| crystal | system | theory | length of the new Si-Ge bond in the product [Å] |
|---|---|---|---|
| hydrogen-terminated Ge(110) surface | reaction Si(SiH3)4(g) + H* → Si(SiH3)3* + SiH4(g) (exchange with a surface group; the two bonds swap partners) at a surface Ge atom, 1.36 nm² supercell | r²SCAN+rVV10 | 2.43 |